DFT results

crystal, case, theory, remark, "d33,eff of a clamped film along the film normal [pm/V]"
wurtzite-structure AlN containing 16.7 at.% zinc and 16.7 at.% titanium relative to total cations, "(0001)-oriented film at -1% biaxial strain, single Al32Zn8Ti8N48 special quasirandom structure, monodomain", r2SCAN+rVV10, this method missed its lab check, 4.13